At the r²SCAN level, RhPdO4 [P2_1/c] shows an average Bader volume per Pd atom of 10.9 Å³, an average Bader volume per Rh atom of 10.6 Å³ and an average Bader volume per O atom of 10.2 Å³.
At the r²SCAN+rVV10 level, KRbPoSe4 [Cm] shows an average Bader volume per Rb atom of 26.7 Å³, an average Bader volume per K atom of 21.9 Å³, an average Bader volume per Po atom of 36.3 Å³ and an average Bader volume per Se atom of 33.7 Å³.
According to r²SCAN, NiBiTe [Pmn2_1] has an average Bader volume per Bi atom of 27.2 Å³, an average Bader volume per Ni atom of 14.0 Å³ and an average Bader volume per Te atom of 28.9 Å³.
At the r²SCAN+rVV10 level, Tl6SeS2 [P31m] shows an average Bader volume per Tl atom of 29.9 Å³, an average Bader volume per Se atom of 31.6 Å³ and an average Bader volume per S atom of 27.2 Å³.
According to r²SCAN, Cr2LaKO8 [P2_1/c] has an average Bader volume per K atom of 19.0 Å³, an average Bader volume per La atom of 17.9 Å³, an average Bader volume per Cr atom of 7.2 Å³ and an average Bader volume per O atom of 16.1 Å³.
At the r²SCAN level, Sn4HgCs3 [Pmmn] shows an average Bader volume per Cs atom of 44.8 Å³, an average Bader volume per Hg atom of 35.2 Å³ and an average Bader volume per Sn atom of 46.3 Å³.
According to r²SCAN, Ag2Sc6CO [Fm-3m] has an average Bader volume per Sc atom of 12.2 Å³, an average Bader volume per Ag atom of 37.0 Å³, an average Bader volume per C atom of 16.9 Å³ and an average Bader volume per O atom of 12.8 Å³.
According to r²SCAN, La2SrC [P-3m1] has an average Bader volume per Sr atom of 50.5 Å³, an average Bader volume per La atom of 32.5 Å³ and an average Bader volume per C atom of 20.1 Å³.